First-principles data

clean Ru(0001), band of the antisymmetric C-H stretch of CH3 bonded to two Ru (one mode per cell) at the reacting site after the step AlMe3 → AlMe2* + Me*, in-plane cell area of 1.0 nm²
functional: r2SCAN+rVV10
remark: such values missed their lab check in r2SCAN+rVV10; the product may have lower forms
harmonic wavenumber: 3040 cm-1
anharmonic wavenumber (Morse estimate): 2902 cm-1
harmonic wavenumber with D in place of H: 2251 cm-1

tetragonal GeO2, Ge-site Y (YGe), charge +1, spin 1, about C2v symmetry, nucleus: O with 2 Ge at 1.94 to 1.98 Å and 1 Y at 2.32 Å, with the most spin, mean of 2 alike
functional: PBEsol on HSE06 geometries
remark: not a gapped ground state in this method
isotropic ¹⁷O hyperfine coupling a: -9.20 MHz
axial ¹⁷O hyperfine coupling b (A∥ = a + 2b): -33.6 MHz
quadrupole coupling eQVzz/h of ¹⁷O: -3.64 MHz
net spin on the atom (in its Voronoi cell): 0.452 electrons

dissociation of adsorbed CH2CHCH2O into adsorbed CH2CHCHO and H on Ni(111)
functional: harmonic transition-state theory on optB88-vdW//rev-vdW-DF2
remark: the same calculation in rev-vdW-DF2 missed its lab check on barriers
log10 of the forward rate constant in s⁻¹ (200 °C): 8.8
log10 of the forward rate constant in s⁻¹ (300 °C): 9.6
log10 of the forward rate constant in s⁻¹ (400 °C): 10.1
log10 of the backward rate constant in s⁻¹ (300 °C, per site at unit coverages): 4.9

RuO2 (P42/mnm), sulfur trapped by the ruthenium vacancy, nearest neighbors of S: 3 O
functional: r²SCAN
remark: not checked against measurements; run without spin, though r2SCAN would give the crystal moments
binding energy of interstitial S to the vacancy (positive if they attract, without zero-point energy): 4.54 eV
binding energy of interstitial S to the vacancy (positive if they attract, with zero-point energy): 4.57 eV

elementary step SiH3N(CH3)2* ⟶ N(CH3)2* + SiH3* on NiSi2(111) (Si termination) precovered with 5.2 CH2CHCH2/nm², in-plane cell area 1.15 nm²
functional: harmonic transition-state theory on rev-vdW-DF2
remark: this method missed its lab check on clean surfaces' barriers; the surface itself rearranges; the layer has a lower arrangement that the search missed; the barrier may be too high, as the path starts above the reactants' lowest state; the search may have missed a lower arrangement of the layer; the path may rise further; only an estimate, as no saddle converged; may be too fast, as any rise to the separated fragments isn't counted
log10 of the forward rate constant in s⁻¹ (200 °C): -16.3
log10 of the forward rate constant in s⁻¹ (300 °C): -11.7
log10 of the forward rate constant in s⁻¹ (400 °C): -8.4

initially bare GaN(10-10), after replacing 6.1 N per nm² by 3 F each, surface area of 0.99 nm² per cell
functional: RPBE//r2SCAN+rVV10
remark: a rebuilt layer, which a real surface needn't reach
shift of the vacuum level from the unmodified surface (against the potential deep in the slab): 2.69 eV

AlN (P63mc), Na substituting for Al at a c-type threading screw dislocation (TSD), pure screw, b = [0001] along its own line, minimum-energy core found, single defect in a cell 10.0 Å long along the line
functional: r²SCAN
remark: this method missed its lab check in Si
binding energy to the dislocation (positive if they attract, Fermi level 1.18 eV above the valence band): 5.52 eV
binding energy to the dislocation (positive if they attract, Fermi level 3.33 eV above the valence band): 3.64 eV

reaction IrF2* + H* → IrF* + HF* on Si-terminated IrSi(011) (axes b < a < c) precovered with 10.2 F per nm², in-plane cell area 1.57 nm²
functional: harmonic transition-state theory on r2SCAN+rVV10//rev-vdW-DF2
remark: the same calculation in rev-vdW-DF2 missed its lab check on clean surfaces' barriers; the surface itself rearranges; the layer rearranges into a lower form than its reference; an adsorbed state may be short-lived; the layer has a lower arrangement that the search missed; the search may have missed a lower arrangement of the layer; may include a further rebuilding of the surface
log10 of the forward rate constant in s⁻¹ (200 °C, per site at unit coverages): 4.3
log10 of the forward rate constant in s⁻¹ (300 °C, per site at unit coverages): 6.2
log10 of the forward rate constant in s⁻¹ (400 °C, per site at unit coverages): 7.5